Rh₃Pt (#139) was studied in r²SCAN+D3(BJ), where its D(E) averaged from about 0.4 eV below to about 0.4 eV above EF equals 1.427 states/eV per atom. A substitutional P impurity at the Se site (site 1 of 3) in ZrSn₄S₇Se₃ (#156) (1 out of 9) was studied in r²SCAN+D3(BJ) (remark: doubtful: the moment doesn't fit the electron count, so bands are partly filled on this k-mesh), where its net spin magnetic moment per cell equals 0.750 Bohr magnetons and its maximum spin magnetic moment on a single atom equals 0.221 Bohr magnetons. The neutral Ga vacancy (5-fold site) in Ba₂Zn₄Ga₃Si (#115) (30-atom simulation cell) was studied in r2SCAN meta-GGA, where its D(E) averaged from about 0.4 eV below to about 0.4 eV above EF equals 0.420 states/eV per atom. V₂Pd (#129) was studied in GGA-PBEsol, where its lowest zone-center optical phonon frequency (negative if imaginary) equals 87.97 1/cm. Within MACE-MPA-0 (machine-learned potential), Rh₃NiGa₂ (#164) is found to have a Voigt–Reuss–Hill shear modulus of 57.23 GPa, a Young's modulus (Voigt–Reuss–Hill average) of 156.7 GPa, a C11 of 303.9 GPa, a C12 of 167.9 GPa, a C13 of 129.9 GPa and a C33 of 327.6 GPa. Within HSE06 hybrid DFT, neutral Al on the As site (next to 1 Al and 3 Ga) in ordered Ga₁.₅Al₀.₅NAs (#6) (32-atom simulation cell) is found to have a D(E) averaged from about 0.4 eV below to about 0.4 eV above EF of 0.098 states/eV per atom. Within MACE-MPA-0 (machine-learned potential), Bi substituting for Zn in BeZnSi2P4 (I-4) (1 in 5) is found to have a substitution energy of 2.17 eV. Within HISS, a substitutional Zr impurity at the W site (site 1 of 3) in ordered Ta₀.₅Nb₀.₅W₂Mo (#115) (Zr doping level: 25%) is found to have a D(E) averaged from about 0.4 eV below to about 0.4 eV above EF of 0.643 states/eV per atom. Within GGA-PBEsol, AgCuZn₂(112̄0) surface (#166) (film 4.1 angstroms in thickness) is found to have an electron work function of 3.98 eV. Within r²SCAN+SOC, a substitutional W impurity at the Si site in C54 titanium disilicide (#70) (1 out of 24) (remark: doubtful: it includes the strain energy of another functional's geometry) is found to have a substitution energy of 2.01 eV. Within optB88-vdW, a substitutional Mn impurity at the Ta site in TaCo₂ (#227) (Mn doping level: 25%) is found to have a D(E) averaged from about 0.4 eV below to about 0.4 eV above EF of 1.369 states/eV per atom, a near-EF spin polarization of -19.28 %, a net spin magnetic moment per cell of 6.42 Bohr magnetons and a maximum spin magnetic moment on a single atom of 2.959 Bohr magnetons. Within MVS, neutral As on the Se site in Y₈As₄PSe₃ (#166) (32-atom simulation cell) is found to have a D(E) averaged from about 0.4 eV below to about 0.4 eV above EF of 0.244 states/eV per atom. ScAl₂N₃ (#8) was studied in GGA-PBEsol, where its volume equals 11.6 Å³/atom. A substitutional Al impurity at the Zn site (site 1 of 2) in ordered Cd₀.₂₅Zn₀.₇₅Se₀.₅Te₀.₅ (#38) (Al doping level: 8.33%) was studied in GGA-PBEsol, where its computed largest gap near EF equals 0.495 eV and its computed HOMO-LUMO gap equals 0.000 eV. Within HSE06 hybrid DFT, Ag₄Sn (#87) (remark: doubtful: it includes the strain energy of another functional's geometry) is found to have an enthalpy of formation of -0.01 eV per atom. Within GGA-PBEsol, Mg₃Pd₂Ag₃(101̄0) surface (#189) (film 18.8 angstroms in thickness) is found to have a surface energy σ of 1.35 J/m². Within GGA-PBEsol, the (11-20) surface of MgCd3ZnTe5 (R3m) (6.8 Å film) is found to have a computed energy band gap of 1.70 eV. Within HSE06 hybrid DFT, Ge substituting for Sb (4-fold site) in Sr2Ag4BiSb3 (P-4m2) (1 in 12) is found to have a D(E) averaged from about 0.4 eV below to about 0.4 eV above EF of 0.205 states/eV per atom. A substitutional In impurity at the Mo site (site 3 of 3) in TiMo₃S₅Se₃ (#8) (1 out of 6) was studied in r²SCAN+rVV10, where its substitution energy equals 3.20 eV. Within r2SCAN meta-GGA, Ag₃ZrSe₄ (#42) is found to have a D(E) averaged from about 0.4 eV below to about 0.4 eV above EF of 0.636 states/eV per atom. Within MACE-MPA-0 (machine-learned potential), the neutral Pt vacancy (site 1 of 4) in Fe₂Pt₉Ag (#123) (48-atom cell, μi = μi(pure element)) is found to have a defect formation enthalpy ΔHf of 1.02 eV. Within vdW-DF-cx, the (010) surface of TaWSi (Ima2) (6.0 Å film) is found to have an electron work function of 3.85 eV. Within GGA-PBEsol, the (001) surface of CsTl2NbTe4 (I-42m) (9.0 Å film) is found to have an electron affinity χ of 3.56 eV. Within GGA-PBEsol, V₂CuGa(010) surface (#11) (film 7.8 angstroms in thickness) is found to have a D(E) averaged from about 0.2 eV below to about 0.2 eV above EF of 0.769 states/eV per atom. RuZn₃(100) surface (#139) (film 7.4 angstroms in thickness) was studied in r2SCAN meta-GGA, where its surface energy σ equals 1.83 J/m². A substitutional Ag impurity at the Cu site in Pd₃CuGa₂ (#15) (1 out of 4) was studied in r2SCAN meta-GGA, where its lattice parameter along the a axis equals 7.332 Å, its unit cell dimension b equals 13.26 Å, its lattice constant c equals 5.155 Å, its ⟨d⟩ from the doped site to its 12 NNs equals 2.755 Å and its relative change in volume per atom equals 1.763 %. Within mBEEF, PtI₂Br (#15) (remark: doubtful: it includes the strain energy of another functional's geometry) is found to have an enthalpy of formation of -0.30 eV per atom. Within MGGAC, a substitutional Cd impurity at the Mn site in YMn₂O₆ (#162) (1 out of 6) is found to have a D(E) averaged from about 0.4 eV below to about 0.4 eV above EF of 0.426 states/eV per atom, a near-EF spin polarization of 94.23 %, a net spin magnetic moment per cell of 10.01 Bohr magnetons and a maximum spin magnetic moment on a single atom of 2.687 Bohr magnetons. Within DFT-LDA, CsZnI3 (C2/m) is found to have an enthalpy of formation of -1.41 eV per atom. Mg₂Sc₂Co (#139) was studied in GGA-PBEsol, where its volume equals 19.6 Å³/atom. The neutral Ca vacancy in Ca₂Zn₇Ga (#115) (30-atom cell, μi = μi(pure element)) was studied in HSE06 hybrid DFT (remark: doubtful: it includes the strain energy of another functional's geometry), where its defect formation enthalpy ΔHf equals 2.99 eV. Within RS-DDH, neutral As on the Al site (next to 2 As and 2 P) in ordered In₀.₅Al₀.₅P₀.₃₇₅As₀.₆₂₅ (#8) (32-atom simulation cell) is found to have a computed largest gap near EF of 0.731 eV and a computed HOMO-LUMO gap of 0.731 eV.